Relaxed structures from a DFT study of these cases:
- an O vacancy with added N near the interface of amorphous ZrO2 on amorphous Al2O3
- an O vacancy near the interface of amorphous ZrO2 on amorphous Al2O3

They can include metastable forms and reference structures, such as a clean host or a free molecule. Learned potentials proposed many of the starting structures, and made any amorphous part.

A periodic cell (Al52NO157Zr40, charge +4, net moment 1 μB), relaxed in HSE06:
250
Lattice="11 0 0 0 11 0 0 0 23.5601" pbc="T T T"
O 0.692 4.526 0.149
Zr 10.981 6.548 0.209
Zr 1.11 9.485 0.335
O 2.301 0.16 0.546
Zr 4.607 2.234 0.458
O 9.603 3.073 0.524
O 6.936 7.211 0.492
O 3.825 5.395 0.553
Zr 8.111 1.794 0.821
O 9.844 8.135 1.059
Zr 7.916 8.845 1.063
Zr 4.401 10.012 1.072
O 8.46 10.912 1.42
O 1.322 7.657 1.493
O 4.29 7.755 1.482
O 7.408 4.989 1.579
O 0.831 1.932 1.651
O 6.205 9.757 1.809
Zr 5.373 5.751 1.939
O 4.362 1.03 2.021
O 4.981 3.637 2.05
O 10.166 5.729 2.11
Zr 10.963 3.779 2.161
O 0.553 9.968 2.268
O 6.998 1.672 2.665
O 3.15 9.825 2.674
Zr 1.968 0.582 2.759
Zr 10.648 8.172 2.957
O 1.607 4.288 3.057
O 8.459 8.979 3.139
Zr 8.333 5.35 3.348
Zr 2.963 7.885 3.27
Zr 7.382 10.775 3.337
O 3.928 6.107 3.412
O 6.691 6.697 3.396
Zr 5.156 2.358 3.615
O 9.465 3.552 3.578
O 1.213 7.053 4.002
O 3.256 1.544 4.119
O 6.95 3.97 4.226
O 9.44 6.987 4.338
O 8.932 0.63 4.376
O 0.909 0.755 4.472
Zr 2.668 4.897 4.564
O 6.152 9.65 4.559
O 4.397 3.866 4.74
Zr 7.512 7.96 4.893
O 10.99 9.034 4.855
Zr 8.311 2.498 5.004
O 3.497 8.418 5.13
O 6.382 1.57 5.257
Zr 10.386 10.791 5.567
O 1.764 3.37 5.665
O 7.59 5.997 5.733
Zr 0.088 7.125 5.808
Zr 2.31 1.412 5.931
O 8.652 9.411 5.86
Zr 5.848 4.76 5.962
O 1.689 5.856 6.152
Zr 4.804 9.467 6.168
O 10.035 1.995 6.337
O 10.241 5.256 6.3
O 4.123 0.427 6.394
O 4.242 5.952 6.462
O 7.749 3.487 6.691
O 6.513 8.339 6.699
O 1.279 10.875 6.757
O 4.925 3.313 7.214
Zr 0.725 4.138 7.22
Zr 5.784 1.449 7.398
O 1.062 8.06 7.386
Zr 8.493 5.242 7.467
O 7.819 0.76 7.643
Zr 2.916 6.885 7.621
Zr 7.831 9.653 7.662
O 9.952 10.451 7.681
O 9.325 7.192 7.911
O 1.564 2.357 7.968
O 6.497 5.338 7.97
O 3.741 8.75 7.981
O 5.844 10.376 7.986
Zr 9.575 1.584 8.254
Zr 0.837 9.877 8.397
O 9.928 3.91 8.517
O 1.56 5.458 8.554
Zr 5.184 4.269 9.016
O 4.126 1.09 9.053
O 6.253 2.458 9.182
O 4.069 6.07 9.355
O 0.049 0.734 9.54
Zr 4.335 10.099 9.504
O 8.402 9.191 9.694
O 2.257 10.495 9.733
Zr 2.239 1.754 9.812
O 3.304 3.644 9.794
Zr 9.667 7.508 9.786
O 8.187 5.568 10.002
O 9.007 2.146 10.148
O 0.122 8.78 10.061
O 5.757 8.498 10.226
O 2.306 7.403 10.328
Zr 2.205 5.249 10.436
O 0.895 3.659 10.647
Zr 9.726 3.939 10.703
N 7.874 6.592 10.786
O 5.788 10.939 10.846
Zr 5.495 1.917 10.974
O 5.68 4.09 11.042
O 10.594 6.087 11.036
Zr 4.286 7.336 10.962
Zr 7.189 9.635 11.242
O 3.631 9.182 11.445
Zr 10.207 0.777 11.466
O 3.637 1.655 11.506
Zr 1.566 8.983 11.64
O 6.957 6.346 11.722
O 1.29 1.365 11.778
O 8.237 0.248 11.913
O 3.382 5.95 12.18
O 10.26 2.647 12.278
Al 6.819 4.119 12.339
O 8.546 4.337 12.286
O 10.906 10.034 12.338
Al 0.951 3.111 12.378
O 6.661 2.337 12.641
Al 10.851 6.26 12.815
Al 2.734 1.211 12.966
O 1.181 7.438 12.969
O 0.761 4.778 13.116
O 7.236 8.699 13.069
Al 8.038 1.352 13.439
O 2.072 10.444 13.396
Al 7.485 6.88 13.465
O 2.215 2.872 13.588
O 9.224 6.338 13.667
O 9.761 0.728 13.84
Al 2.806 6.566 13.8
O 4.196 0.648 13.889
O 6.84 5.008 13.92
Al 0.271 10.664 14.084
Al 8.694 4.521 14.24
O 3.49 8.188 14.168
Al 3.521 9.991 14.419
O 6.946 0.349 14.458
O 8.55 2.773 14.496
O 4.48 5.964 14.632
Al 6.92 9.557 14.703
Al 1.5 4.065 14.838
Al 5.463 1.239 14.927
O 0.802 1.19 15.063
Al 10.157 2.084 15.058
O 6.76 7.351 15.061
Al 5.571 4.757 15.227
O 1.995 5.788 15.234
O 10.686 3.93 15.329
Al 4.85 7.626 15.26
O 5.213 9.495 15.274
O 5.39 2.988 15.359
O 10.791 9.654 15.438
O 8.219 9.223 15.841
O 8.428 5.24 15.988
O 2.956 10.695 15.957
Al 2.108 1.285 16.245
O 2.26 3.143 16.191
Al 8.209 7.421 16.235
O 9.96 7.12 16.446
O 9.632 1.24 16.516
Al 10.2 5.227 16.645
Al 9.318 10.449 16.565
O 5.199 0.91 16.716
Al 0.051 8.489 16.737
O 4.343 7.499 16.918
O 5.881 4.894 17.03
Al 2.193 6.229 16.998
Al 4.294 10.365 17.145
Al 5.517 2.615 17.166
O 1.617 7.916 17.361
O 7.25 2.854 17.525
Al 7.659 4.653 17.536
O 0.67 5.502 17.549
O 7.99 0.021 17.815
Al 8.521 1.687 17.776
O 7.346 7.223 17.756
O 2.498 1.491 17.935
O 10.322 9.725 17.851
Al 2.542 3.348 17.967
O 3.165 5.183 18.037
O 9.536 4.357 18.104
Al 5.622 7.757 18.073
O 5.585 9.54 18.146
O 4.406 3.16 18.43
O 3.017 10.079 18.433
Al 4.863 5.005 18.598
Al 2.139 8.662 18.894
Al 6.983 10.233 18.977
O 1.148 3.552 19.119
Al 0.138 5.057 19.258
O 7.589 5.112 19.275
O 5.301 6.616 19.35
O 9.12 2.059 19.353
Al 2.635 0.515 19.486
Al 8.007 6.932 19.506
Al 10.672 10.386 19.463
O 9.74 6.828 19.689
O 7.641 8.816 19.746
O 0.824 0.652 19.767
Al 8.789 3.833 19.802
O 0.669 8.987 19.85
O 1.106 6.234 20.241
O 3.017 7.934 20.212
O 6.659 0.455 20.278
O 2.712 2.05 20.445
Al 0.94 2.341 20.394
O 5.229 4.432 20.383
Al 10.994 7.562 20.64
O 9.396 10.766 20.591
Al 8.24 1.282 20.74
Al 3.892 3.265 20.705
O 10.247 4.213 20.743
O 3.688 10.674 20.803
O 7.802 3.033 21.067
Al 5.702 6.046 21.127
Al 2.655 6.337 21.084
O 7.247 6.933 21.205
O 2.914 4.566 21.439
Al 7.187 8.663 21.444
Al 3.919 8.928 21.391
Al 5.238 0.294 21.468
O 5.007 2.246 21.652
O 5.618 9.383 21.664
Al 6.358 3.417 21.881
O 4.342 6.946 21.923
O 0.422 2.412 22.111
O 0.053 8.075 22.353
Al 9.456 10.601 22.351
O 8.421 1.007 22.51
O 6.347 5.034 22.537
Al 10.317 3.855 22.567
O 8.31 9.284 22.637
O 1.986 6.427 22.806
O 9.367 5.494 22.951
O 3.127 8.908 23.082
O 0.009 10.927 23.067
O 5.065 0.341 23.248
Al 2.47 4.572 23.204
Al 1.251 1.551 23.487
O 6.549 2.688 23.546
O 2.744 2.793 23.481
Al 7.681 5.703 23.484
Al 3.503 7.105 23.554

A periodic cell (Al52NO157Zr40, charge +3, net moment 2 μB), relaxed in HSE06:
250
Lattice="11 0 0 0 11 0 0 0 23.5601" pbc="T T T"
Al 3.272 7.133 0.107
O 0.696 4.507 0.163
Zr 0.005 6.55 0.172
Zr 4.606 2.217 0.426
Zr 1.095 9.451 0.385
O 9.603 3.079 0.527
O 7.101 7.28 0.464
O 2.285 0.133 0.61
O 3.724 5.407 0.572
Zr 8.122 1.793 0.835
O 10.078 8.271 1.058
Zr 8.033 8.907 1.056
Zr 4.456 9.974 1.078
O 1.647 7.554 1.293
O 4.353 7.754 1.459
O 8.555 10.943 1.463
O 7.395 5.001 1.554
O 0.84 1.931 1.684
O 6.297 9.797 1.752
Zr 5.307 5.754 1.905
O 4.352 1.036 2.003
O 4.972 3.64 2.022
O 10.182 5.838 2.109
Zr 0.007 3.794 2.157
O 0.721 9.805 2.391
O 6.966 1.623 2.643
O 3.298 9.835 2.746
Zr 2.035 0.558 2.768
O 1.601 4.327 3.088
Zr 10.606 8.081 3.064
O 8.48 8.928 3.12
Zr 8.302 5.336 3.305
Zr 2.933 7.894 3.255
O 3.906 6.113 3.389
O 6.66 6.669 3.396
Zr 7.416 10.758 3.398
O 9.475 3.579 3.543
Zr 5.146 2.35 3.58
O 1.192 7.107 3.927
O 3.244 1.581 4.099
O 6.978 3.973 4.237
O 8.998 0.713 4.276
O 9.351 6.939 4.4
O 0.941 0.697 4.486
O 6.053 9.575 4.467
Zr 2.689 4.923 4.606
O 4.426 3.861 4.726
Zr 7.442 7.916 4.883
Zr 8.331 2.533 5.005
O 10.856 8.965 4.987
O 6.414 1.522 5.21
O 3.416 8.312 5.21
Zr 10.359 10.816 5.544
O 1.787 3.35 5.634
O 8.466 9.601 5.697
Zr 2.299 1.379 5.945
O 7.442 6.039 5.854
Zr 5.841 4.71 6.02
Zr 10.886 7.119 6.026
O 1.561 5.871 6.111
Zr 4.767 9.427 6.092
O 4.123 0.377 6.228
O 10.013 1.983 6.305
O 10.129 5.159 6.271
O 4.141 5.861 6.405
O 7.683 3.474 6.71
O 6.462 8.345 6.672
O 1.244 10.868 6.804
Zr 0.648 4.086 7.127
O 4.84 3.242 7.241
Zr 5.726 1.415 7.298
O 1.102 8.078 7.421
O 7.752 0.81 7.646
Zr 8.457 5.257 7.562
Zr 2.869 6.864 7.551
Zr 7.76 9.719 7.571
O 9.866 10.454 7.631
O 9.451 7.261 7.704
O 1.49 2.337 7.905
O 5.755 10.383 7.911
O 6.39 5.212 8.08
O 3.794 8.672 8.057
Zr 9.516 1.636 8.255
O 9.953 3.739 8.427
Zr 0.681 9.84 8.414
O 1.471 5.43 8.481
O 3.83 1.019 8.741
Zr 5.075 4.131 9.102
O 6.086 2.256 9.23
O 3.947 6.011 9.332
Zr 4.18 10.188 9.393
O 10.97 0.771 9.532
O 8.186 9.062 9.479
O 8.605 5.597 9.611
Zr 2.174 1.802 9.728
O 2.111 10.415 9.796
O 3.151 3.624 9.864
Zr 9.504 7.415 9.875
O 0.007 8.768 10.075
O 8.934 2.19 10.173
Zr 1.948 5.279 10.378
O 2.147 7.39 10.355
O 0.759 3.642 10.59
Zr 9.62 4.066 10.611
O 5.892 10.611 10.623
O 6.3 7.359 10.858
O 10.749 6.026 11.046
Zr 4.088 7.209 10.962
Zr 5.74 1.642 11.065
O 5.658 3.937 11.073
O 3.753 9.119 11.246
O 3.813 1.389 11.349
Zr 7.543 9.666 11.323
Zr 10.24 0.95 11.473
Zr 1.51 9.057 11.554
O 1.353 1.465 11.723
O 8.718 7.925 11.723
O 8.231 0.389 11.92
N 6.437 6.739 11.932
O 8.383 4.481 12.181
O 3.28 5.94 12.188
O 10.243 2.761 12.321
O 10.933 10.174 12.309
Al 0.955 3.179 12.364
Al 6.723 4.046 12.417
O 6.682 2.284 12.752
Al 10.907 6.294 12.827
Al 2.832 1.235 12.861
O 1.201 7.522 13.002
O 0.842 4.814 13.143
O 7.119 9.095 13.208
Al 7.879 7.403 13.263
O 2.144 10.486 13.318
O 2.297 2.886 13.516
Al 8.104 1.443 13.572
O 9.3 6.315 13.726
Al 2.806 6.631 13.827
O 4.285 0.668 13.851
O 9.79 0.787 13.871
O 6.732 4.778 14.007
O 3.622 8.232 14.083
Al 0.316 10.727 14.071
Al 8.529 4.647 14.209
Al 3.57 10.025 14.382
O 8.657 2.897 14.507
O 4.47 5.976 14.633
O 7.021 0.506 14.66
Al 1.59 4.078 14.827
Al 6.933 9.733 14.849
O 6.908 7.353 14.906
Al 5.45 1.283 15.002
O 0.858 1.226 15.053
Al 10.237 2.169 15.092
O 2.018 5.826 15.249
Al 4.986 7.624 15.179
Al 5.5 4.735 15.265
O 10.852 3.902 15.425
O 5.238 9.558 15.372
O 10.841 9.681 15.406
O 5.273 2.985 15.465
O 8.269 9.238 15.87
O 2.996 10.721 15.915
O 8.457 5.268 16
Al 2.174 1.306 16.227
O 2.384 3.159 16.17
Al 8.248 7.378 16.187
O 10.014 7.127 16.418
O 9.665 1.272 16.517
Al 10.251 5.211 16.624
Al 9.371 10.476 16.568
Al 0.094 8.501 16.702
O 5.2 0.911 16.789
O 4.462 7.516 16.85
Al 2.208 6.229 17.005
O 5.887 4.887 17.065
Al 4.348 10.313 17.105
Al 5.506 2.614 17.246
O 1.663 7.924 17.338
O 7.255 2.854 17.53
Al 7.684 4.656 17.529
O 0.702 5.5 17.56
O 7.388 7.226 17.729
O 8.041 0.027 17.831
Al 8.545 1.703 17.778
O 10.386 9.742 17.828
O 2.51 1.508 17.927
Al 2.553 3.362 17.965
O 3.211 5.194 18.03
O 9.565 4.352 18.095
Al 5.679 7.768 18.058
O 5.634 9.543 18.164
O 3.046 10.076 18.388
O 4.41 3.167 18.546
Al 4.906 5.046 18.63
Al 2.174 8.665 18.881
Al 7.031 10.23 18.99
O 1.175 3.543 19.128
Al 0.157 5.047 19.251
O 7.617 5.119 19.261
O 9.119 2.083 19.361
O 5.336 6.654 19.361
Al 10.71 10.387 19.45
Al 2.676 0.5 19.466
Al 8.024 6.931 19.504
O 9.757 6.824 19.685
O 0.863 0.644 19.76
Al 8.81 3.852 19.807
O 7.676 8.806 19.764
O 0.7 8.985 19.832
O 1.147 6.239 20.173
O 3.054 7.925 20.185
O 6.692 0.45 20.287
Al 0.997 2.324 20.405
O 5.297 4.468 20.41
O 2.754 2.016 20.451
Al 3.96 3.241 20.606
Al 0.031 7.55 20.61
O 9.434 10.796 20.571
O 10.269 4.232 20.746
Al 8.252 1.308 20.75
O 3.727 10.634 20.773
Al 2.69 6.317 21.044
O 7.831 3.067 21.096
Al 5.687 6.084 21.184
O 7.267 6.919 21.221
O 2.963 4.53 21.38
Al 3.946 8.88 21.415
Al 5.255 0.274 21.458
Al 7.228 8.653 21.472
O 5.048 2.242 21.615
O 5.652 9.364 21.69
Al 6.365 3.449 21.887
O 4.302 6.955 21.961
O 0.434 2.406 22.11
O 0.061 8.06 22.318
Al 9.51 10.633 22.323
O 8.449 1.014 22.515
Al 10.323 3.844 22.566
O 6.321 5.058 22.597
O 8.389 9.306 22.615
O 1.927 6.348 22.69
O 9.39 5.492 22.948
Al 2.464 4.541 23.141
O 3.098 8.926 23.076
O 0.04 10.945 23.087
O 5.04 0.331 23.231
Al 1.239 1.524 23.509
O 6.552 2.676 23.539
O 2.738 2.765 23.461
Al 7.704 5.726 23.473

A periodic cell (Al52NO157Zr40, charge +3), relaxed in HSE06:
250
Lattice="11 0 0 0 11 0 0 0 23.5601" pbc="T T T"
Al 3.273 7.13 0.106
O 0.694 4.505 0.161
Zr 0.005 6.548 0.17
Zr 4.605 2.216 0.427
Zr 1.095 9.45 0.384
O 9.602 3.077 0.527
O 7.099 7.277 0.465
O 2.285 0.132 0.607
O 3.724 5.404 0.572
Zr 8.122 1.789 0.835
O 10.076 8.27 1.054
Zr 8.031 8.906 1.053
Zr 4.458 9.971 1.077
O 1.643 7.551 1.297
O 4.353 7.75 1.458
O 8.556 10.939 1.46
O 7.395 4.999 1.553
O 0.841 1.93 1.683
O 6.298 9.796 1.754
Zr 5.308 5.752 1.904
O 4.35 1.034 2.001
O 4.973 3.637 2.023
O 10.184 5.837 2.107
Zr 0.008 3.792 2.156
O 0.721 9.804 2.389
O 6.966 1.616 2.643
O 3.297 9.831 2.742
Zr 2.041 0.557 2.764
O 1.602 4.324 3.088
Zr 10.606 8.079 3.059
O 8.482 8.922 3.116
Zr 8.302 5.332 3.306
Zr 2.934 7.891 3.254
O 3.907 6.11 3.388
O 6.66 6.666 3.396
Zr 7.422 10.752 3.404
O 9.476 3.578 3.541
Zr 5.154 2.346 3.581
O 1.19 7.105 3.934
O 3.253 1.575 4.1
O 6.978 3.965 4.235
O 9.009 0.714 4.262
O 9.354 6.936 4.397
O 0.948 0.699 4.481
O 6.054 9.569 4.465
Zr 2.695 4.915 4.604
O 4.43 3.856 4.73
Zr 7.447 7.911 4.878
Zr 8.335 2.527 5.001
O 10.856 8.963 4.982
O 6.422 1.512 5.212
O 3.422 8.311 5.204
Zr 10.366 10.818 5.535
O 1.792 3.348 5.635
O 8.461 9.614 5.68
O 7.451 6.029 5.846
Zr 2.306 1.377 5.943
Zr 5.845 4.704 6.024
Zr 10.905 7.115 6.014
O 1.579 5.869 6.114
Zr 4.772 9.42 6.094
O 4.129 0.372 6.238
O 10.018 1.974 6.299
O 10.15 5.156 6.268
O 4.155 5.859 6.412
O 7.699 3.47 6.708
O 6.472 8.338 6.668
O 1.253 10.863 6.796
Zr 0.67 4.09 7.138
O 4.851 3.231 7.245
Zr 5.731 1.403 7.308
O 1.111 8.073 7.419
Zr 8.47 5.253 7.549
O 7.759 0.807 7.65
Zr 2.878 6.857 7.559
Zr 7.771 9.717 7.56
O 9.876 10.45 7.621
O 9.46 7.258 7.688
O 1.511 2.33 7.906
O 5.768 10.37 7.917
O 3.799 8.67 8.047
O 6.4 5.204 8.079
Zr 9.526 1.633 8.248
O 9.968 3.743 8.423
Zr 0.694 9.841 8.408
O 1.504 5.427 8.486
O 3.861 1.005 8.764
Zr 5.085 4.121 9.107
O 6.1 2.252 9.243
O 3.99 6.014 9.344
Zr 4.193 10.161 9.404
O 10.976 0.766 9.526
O 8.214 9.061 9.462
O 8.602 5.601 9.598
Zr 2.192 1.795 9.731
O 2.123 10.414 9.791
O 3.159 3.618 9.865
Zr 9.528 7.407 9.853
O 0.022 8.764 10.068
O 8.944 2.195 10.16
Zr 1.947 5.27 10.405
O 2.15 7.369 10.373
O 0.756 3.638 10.59
Zr 9.615 4.068 10.603
O 5.92 10.59 10.638
O 10.751 6.018 11.042
Zr 4.11 7.163 10.985
O 6.241 7.712 11.046
Zr 5.743 1.613 11.066
O 5.662 3.96 11.077
O 3.753 9.093 11.238
Zr 7.616 9.679 11.312
O 3.816 1.382 11.359
Zr 10.251 0.96 11.468
Zr 1.521 9.04 11.551
O 1.353 1.47 11.726
O 8.712 7.889 11.686
O 8.239 0.433 11.918
N 6.217 6.968 12.022
O 8.349 4.508 12.16
O 3.222 5.889 12.193
O 10.23 2.774 12.316
O 10.927 10.175 12.297
Al 0.945 3.183 12.368
Al 6.711 4.014 12.431
O 6.658 2.268 12.767
Al 10.897 6.295 12.827
Al 2.828 1.237 12.868
O 1.186 7.524 13.008
O 0.816 4.81 13.155
Al 7.865 7.393 13.231
O 7.201 9.122 13.211
O 2.142 10.484 13.314
O 2.289 2.89 13.518
Al 8.106 1.438 13.57
O 9.288 6.317 13.72
Al 2.797 6.617 13.822
O 4.278 0.67 13.857
O 9.795 0.793 13.87
O 6.72 4.793 13.997
O 3.62 8.225 14.067
Al 0.312 10.724 14.065
Al 8.518 4.658 14.209
Al 3.567 10.021 14.378
O 8.652 2.905 14.492
O 4.461 5.976 14.636
O 7.027 0.504 14.667
Al 1.581 4.075 14.831
Al 6.942 9.727 14.85
O 6.894 7.369 14.896
Al 5.454 1.281 14.998
O 0.858 1.223 15.052
Al 10.234 2.171 15.091
Al 4.977 7.626 15.178
Al 5.492 4.736 15.266
O 2.01 5.822 15.251
O 10.847 3.897 15.435
O 5.237 9.557 15.354
O 10.833 9.682 15.402
O 5.278 2.985 15.462
O 8.263 9.236 15.891
O 2.991 10.711 15.914
O 8.447 5.27 15.996
Al 2.173 1.3 16.226
O 2.384 3.155 16.17
Al 8.241 7.381 16.18
O 10.008 7.125 16.413
O 9.658 1.276 16.513
Al 10.244 5.211 16.625
Al 9.367 10.479 16.571
Al 0.087 8.501 16.697
O 5.194 0.908 16.785
O 4.455 7.527 16.849
Al 2.199 6.227 17.006
O 5.881 4.892 17.063
Al 4.343 10.309 17.103
Al 5.502 2.61 17.244
O 1.656 7.923 17.336
O 7.25 2.858 17.53
Al 7.676 4.661 17.529
O 0.694 5.5 17.562
O 7.383 7.218 17.725
O 8.041 0.033 17.836
Al 8.542 1.709 17.777
O 10.387 9.744 17.826
O 2.508 1.504 17.926
Al 2.55 3.358 17.964
O 3.205 5.194 18.029
O 9.555 4.353 18.093
Al 5.676 7.768 18.055
O 5.634 9.543 18.158
O 3.045 10.073 18.389
O 4.407 3.167 18.543
Al 4.9 5.046 18.628
Al 2.17 8.663 18.88
Al 7.028 10.231 18.988
O 1.17 3.541 19.127
Al 0.153 5.045 19.252
O 7.611 5.119 19.264
O 9.118 2.085 19.361
O 5.331 6.654 19.359
Al 10.708 10.386 19.448
Al 2.674 0.498 19.466
Al 8.02 6.93 19.502
O 9.753 6.824 19.684
O 0.862 0.642 19.761
Al 8.805 3.853 19.807
O 7.671 8.805 19.759
O 0.697 8.984 19.831
O 1.143 6.237 20.175
O 3.05 7.924 20.185
O 6.69 0.449 20.287
O 2.752 2.015 20.449
Al 0.995 2.322 20.403
O 5.292 4.468 20.408
Al 3.957 3.241 20.607
Al 0.028 7.549 20.609
O 9.431 10.795 20.569
Al 8.251 1.306 20.748
O 10.265 4.231 20.745
O 3.724 10.633 20.774
Al 2.687 6.316 21.044
O 7.827 3.065 21.096
Al 5.685 6.082 21.181
O 7.263 6.919 21.22
O 2.959 4.529 21.38
Al 3.943 8.879 21.414
Al 5.253 0.273 21.458
Al 7.225 8.653 21.468
O 5.045 2.241 21.615
O 5.649 9.362 21.69
Al 6.364 3.447 21.889
O 4.3 6.953 21.96
O 0.432 2.405 22.108
O 0.061 8.058 22.317
Al 9.509 10.631 22.321
O 8.448 1.013 22.513
Al 10.321 3.842 22.566
O 6.32 5.056 22.595
O 8.387 9.304 22.611
O 1.926 6.347 22.691
O 9.389 5.49 22.948
Al 2.463 4.539 23.141
O 3.098 8.923 23.076
O 0.04 10.943 23.084
O 5.041 0.33 23.231
Al 1.238 1.522 23.507
O 6.552 2.674 23.54
O 2.738 2.764 23.46
Al 7.703 5.724 23.473
